Computed values

compound; space group; case; method; result
Sn2ZrS2Se4; P-3m1; -; r²SCAN+rVV10; lowest optical phonon at the zone centre (negative if imaginary) 18.47 cm⁻¹
Mg3Ga2O6; R3m; -; PET-MAD-S 1.6 (machine-learned potential); "lowest optical phonon at the zone centre (negative if imaginary) 64.49 cm⁻¹; mean lattice thermal conductivity at 300 K 6.274 W/(m K); lattice thermal conductivity across the c axis at 300 K 6.780 W/(m K); lattice thermal conductivity along the c axis at 300 K 5.260 W/(m K); mean lattice thermal conductivity at 300 K with a single isotope of each element 6.354 W/(m K)"
Ag5Al; P4/mmm; ε_[100] = -0.75%, uniaxial; r2SCAN meta-GGA; lowest optical phonon at the zone centre (negative if imaginary) 54.89 cm⁻¹
VCo2Zn; P4/mmm; -; PET-OMat-S (machine-learned potential); lowest optical phonon at the zone centre (negative if imaginary) 168.3 cm⁻¹
Sc4Al2CN; P-3m1; -; DFT (PBEsol); "lowest optical phonon at the zone centre (negative if imaginary) 72.86 cm⁻¹; resistivity from phonons at 300 K (in the basal plane) 36.07 μΩ cm; resistivity from phonons at 300 K (along c) 1009 μΩ cm; electron-phonon coupling constant λ 0.630; electrons' mean free path at 300 K 3.190 nm"
cubic rhenium trioxide; Pm-3m; under 12 GPa pressure; SOGGA; lowest optical phonon at the zone centre (negative if imaginary) 361.9 cm⁻¹
La3ZnN; P4/mmm; -; DFT (PBEsol); "lowest optical phonon at the zone centre (negative if imaginary) 76.13 cm⁻¹; resistivity from phonons at 300 K (in the basal plane) 31.86 μΩ cm; resistivity from phonons at 300 K (along c) 61.45 μΩ cm; electron-phonon coupling constant λ 0.658; electrons' mean free path at 300 K 3.490 nm"
CaTl2I4; C2/m; under 2 GPa pressure; DFT (PBEsol); "lowest optical phonon at the zone centre (negative if imaginary) 21.24 cm⁻¹; mean electronic relative permittivity 6.120; long-wavelength refractive index (mean over directions) 2.474"
CaGe; Cmcm; -; DFT (PBEsol); lowest optical phonon at the zone centre (negative if imaginary) 91.26 cm⁻¹
ordered BaS0.5Te0.5; R-3m; -; r2SCAN meta-GGA; "lowest optical phonon at the zone centre (negative if imaginary) 70.33 cm⁻¹; mean lattice thermal conductivity at 300 K 2.942 W/(m K); lattice thermal conductivity across the c axis at 300 K 2.774 W/(m K); lattice thermal conductivity along the c axis at 300 K 3.278 W/(m K); mean lattice thermal conductivity at 300 K with a single isotope of each element 2.970 W/(m K)"
Hf2WPd; P4/mmm; -; PET-OMat-S (machine-learned potential); lowest optical phonon at the zone centre (negative if imaginary) 87.40 cm⁻¹
GaBr; C2/m; -; r²SCAN+D3(BJ); lowest optical phonon at the zone centre (negative if imaginary) 36.84 cm⁻¹
Ca2Na2SeTeF2; P4mm; -; DFT (PBEsol); "lowest optical phonon at the zone centre (negative if imaginary) 59.92 cm⁻¹; mean electronic relative permittivity 4.800; long-wavelength refractive index (mean over directions) 2.191; birefringence (extraordinary less ordinary index) -0.179"
YAuIn; P-62m; -; PET-MAD-S 1.6 (machine-learned potential); lowest optical phonon at the zone centre (negative if imaginary) 58.83 cm⁻¹
Mo2Cr3Fe; R-3m; +1.5% uniaxial strain along [11-20]; r2SCAN meta-GGA; lowest optical phonon at the zone centre (negative if imaginary) 119.2 cm⁻¹
LiCuGa2Se2S2; C2; +2.4% biaxial strain in the (010) plane, other dimensions held; HSE06 hybrid DFT; lowest optical phonon at the zone centre (negative if imaginary) 73.26 cm⁻¹
BaPdCuGa; R3m; biaxially strained by +1.5% in the (0001) plane; DFT (PBEsol); lowest optical phonon at the zone centre (negative if imaginary) 46.16 cm⁻¹
Cs2GeCl5I; I4mm; biaxially strained by -0.75% in the (110) plane; DFT (PBEsol); lowest optical phonon at the zone centre (negative if imaginary) 35.67 cm⁻¹
Ga2PBi; P-4m2; -; DFT (PBEsol); "lowest optical phonon at the zone centre (negative if imaginary) 48.44 cm⁻¹; mean lattice thermal conductivity at 300 K 9.489 W/(m K); lattice thermal conductivity along the c axis at 300 K 8.422 W/(m K); mean lattice thermal conductivity at 300 K with a single isotope of each element 9.588 W/(m K)"
low quartz (silica); -; [1-100], [0001] shear strain component = +4.5%; rigid-ion Morse (force field); lowest optical phonon at the zone centre (negative if imaginary) 158.6 cm⁻¹
LiVS3; Cm; -; r2SCAN meta-GGA; "lowest optical phonon at the zone centre (negative if imaginary) 109.4 cm⁻¹; mean electronic relative permittivity 5.753; long-wavelength refractive index (mean over directions) 2.399"
BaPt4In; F-43m; -; r2SCAN meta-GGA; lowest optical phonon at the zone centre (negative if imaginary) 52.88 cm⁻¹
Y3Ru2Ga; P4/mmm; -; PET-OMat-S (machine-learned potential); lowest optical phonon at the zone centre (negative if imaginary) 64.90 cm⁻¹
Ag2ZnSiSSe3; Cm; biaxially strained by -0.8% in the (100) plane; DFT (PBEsol); lowest optical phonon at the zone centre (negative if imaginary) 38.04 cm⁻¹
GaBr2I; C2/m; under 1 GPa pressure; r²SCAN+D3(BJ); lowest optical phonon at the zone centre (negative if imaginary) 23.94 cm⁻¹
LaInTe2; R3m; [11-20] axis strained by +2%, remaining dimensions unchanged; DFT (PBEsol); lowest optical phonon at the zone centre (negative if imaginary) 48.63 cm⁻¹
Nb4VCrC2N4; Cm; ε_biax = +3% in the (100) plane, all other strains zero; r2SCAN meta-GGA; lowest optical phonon at the zone centre (negative if imaginary) 155.5 cm⁻¹
Na2PtSe2; Cmc21; ε_[010] = -1.2%, uniaxial; PET-MAD-S 1.6 (machine-learned potential); lowest optical phonon at the zone centre (negative if imaginary) 20.61 cm⁻¹
Ca3LaFe4C4; I4mm; -; SevenNet-0 (machine-learned potential); lowest optical phonon at the zone centre (negative if imaginary) 63.57 cm⁻¹
rubidium hydrosulfide (RbHS); Cmcm; under 6 GPa pressure; DFT (PBEsol); "lowest optical phonon at the zone centre (negative if imaginary) -180.6 cm⁻¹; mean electronic relative permittivity 3.728; long-wavelength refractive index (mean over directions) 1.931"
Sc2SbSe; P4/mmm; in the In2SbSe lattice; DFT-LDA; lowest optical phonon at the zone centre (negative if imaginary) 50.94 cm⁻¹
LuScO2BrCl; Pmm2; -; SevenNet-l3i5+D3(BJ) (machine-learned potential); lowest optical phonon at the zone centre (negative if imaginary) 21.47 cm⁻¹